Simulation summary

amorphous InGaZnO4 (cooled at 3 K/ps), Ga atom (with a share of the trapped electrons; neighbours O at 1.83 and 1.90 Å; H at 1.65 Å; nearest metal In at 2.86 Å; 1.37 Å from the defect) at an O vacancy with one H 2.3 Å away (charge -1; as H on metal; the missing O was bonded to 2 In and 1 Ga; the metals nearest to the vacant site are Ga at 1.4 Å, In at 1.8 Å, In at 2.2 Å, Ga at 3.3 Å and Zn at 3.5 Å)
functional: DFT (r2SCAN)
remark: a learned potential made the glass; metals trap two of the electrons, and in HSE06 such forms are almost never as stable as charge +1
increase in s-electron count within the atomic sphere relative to the same atom without the defect: 0.10

amorphous GaZnO_x (Ga/Zn = 1/5), Zn atom (with a share of the trapped electrons; neighbours O at 1.99, 2.01 and 2.09 Å; nearest metal Ga at 2.40 Å; 1.73 Å from the defect) at an O vacancy (charge 0; the missing O was bonded to 1 Ga and 3 Zn; nearest metals Ga at 1.4 Å, Zn at 1.7 Å, Zn at 2.0 Å, Zn at 2.3 Å and Zn at 3.4 Å)
functional: DFT (r2SCAN)
remark: a learned potential made the glass
increase in s-electron count within the atomic sphere relative to the same atom without the defect: 0.09

amorphous In-Zn oxide (In:Zn = 1:3), In atom (with a share of the trapped electrons; neighbours O at 2.09, 2.13, 2.16 and 2.63 Å; nearest metal Zn at 2.65 Å; 3.57 Å from the defect) at interstitial H (charge -1; as a hydroxyl; nearest metals Zn at 2.3 Å, Zn at 2.4 Å, Zn at 2.5 Å, Zn at 2.5 Å and Zn at 2.5 Å)
functional: DFT (r2SCAN)
remark: a learned potential made the glass; it may ionize in a larger cell; metals trap two of the electrons, and in HSE06 such forms are almost never as stable as charge +1
increase in s-electron count within the atomic sphere relative to the same atom without the defect: 0.15

amorphous indium gallium zinc oxide with an atomic ratio of In:Ga:Zn = 4:1:1, In atom (with a share of the trapped electrons; neighbours O at 2.14, 2.26, 2.31 and 2.35 Å; nearest metal In at 3.37 Å; 4.13 Å from the defect) at interstitial H (charge -1; as a hydroxyl; nearest metals Zn at 2.3 Å, In at 2.6 Å, In at 2.6 Å, Zn at 2.9 Å and In at 3.0 Å)
functional: DFT (r2SCAN)
remark: a learned potential made the glass; it may ionize in a larger cell; metals trap two of the electrons, and in HSE06 such forms are almost never as stable as charge +1
increase in s-electron count within the atomic sphere relative to the same atom without the defect: 0.18

amorphous indium gallium zinc oxide with an atomic ratio of In:Ga:Zn = 1:1:4, Ga atom (with a share of the trapped electrons; neighbours O at 1.93, 2.01, 2.01 and 2.08 Å; nearest metal Ga at 2.65 Å; 1.6 Å from the defect) at an O vacancy (charge 0; the missing O was bonded to 2 Ga and 2 Zn; nearest metals Ga at 1.5 Å, Ga at 1.6 Å, Zn at 2.5 Å, Zn at 2.8 Å and Zn at 3.3 Å)
functional: DFT (r2SCAN)
remark: a learned potential made the glass; includes a lasting rearrangement of the glass
increase in s-electron count within the atomic sphere relative to the same atom without the defect: 0.06

amorphous indium gallium zinc oxide with an atomic ratio of In:Ga:Zn = 1:1:2, Zn atom (with a share of the trapped electrons; neighbours O at 2.03 and 2.06 Å; H at 1.72 Å; nearest metal Zn at 2.42 Å; 1.52 Å from the defect) at an O vacancy with one H 2.4 Å away (charge -1; as H on metal; the missing O was bonded to 1 In, 1 Ga and 2 Zn; the metals nearest to the vacant site are Zn at 1.5 Å, Zn at 1.6 Å, In at 2.0 Å, Ga at 3.0 Å and Ga at 3.6 Å)
functional: DFT (r2SCAN)
remark: a learned potential made the glass; it may ionize in a larger cell; metals trap two of the electrons, and in HSE06 such forms are almost never as stable as charge +1; includes a lasting rearrangement of the glass
increase in s-electron count within the atomic sphere relative to the same atom without the defect: 0.10

amorphous GaZnO_x (Ga/Zn = 1/1), Zn atom (with a share of the trapped electrons; neighbours O at 2.00, 2.03 and 2.03 Å; nearest metal Ga at 2.36 Å; 2.88 Å from the defect) at interstitial H (charge -1; as a hydroxyl; nearest metals Ga at 2.5 Å, Ga at 2.6 Å, Zn at 2.6 Å, Zn at 2.9 Å and Zn at 3.4 Å)
functional: DFT (r2SCAN)
remark: a learned potential made the glass; metals trap two of the electrons; includes a lasting rearrangement of the glass
increase in s-electron count within the atomic sphere relative to the same atom without the defect: 0.10

amorphous InGaO_x (In/Ga = 2/1), In atom (with a share of the trapped electrons; neighbours O at 2.13, 2.16, 2.19, 2.35 and 2.37 Å; nearest metal In at 3.14 Å; 1.92 Å from the defect) at an O vacancy (charge 0; the missing O was bonded to 4 In; nearest metals In at 1.7 Å, In at 1.9 Å, In at 2.3 Å, In at 2.4 Å and Ga at 3.5 Å)
functional: DFT (r2SCAN)
remark: a learned potential made the glass; it may ionize in a larger cell
increase in s-electron count within the atomic sphere relative to the same atom without the defect: 0.07